With EAM (force field), we obtain for orthorhombic Ni4PdCo [Cmmm] ((001)-plane biaxial strain: +1.5%) a cell volume per atom of 11.8 Å3/atom.